Calculated properties

## Ga₃AlN₂PAs in Cm, #8
HSE06 hybrid DFT results
Ga₄N₂PAs–Al₄N₂PAs mixing energy (I4̄2m endmembers as reference): -3.947 meV per atom